Q: What does r²SCAN give for Ca3Zn4Al7 (C2/m)?
A: The resistivity times mean free path along worst axis is 23.0 ×10⁻¹⁶ Ω m².